r²SCAN+rVV10 predicts that a single F adatom on Re(0001) has a distance to the closest Re atom at the energetically most favorable site of 2.21 angstrom, an adatom height at the lowest-energy site, relative to the outermost atom of the clean surface of 1.49 angstrom, a Bader charge at the most stable site of -0.70 e and an adatom spin moment magnitude (Hirshfeld) at the preferred adsorption site of 0.00 μ_B.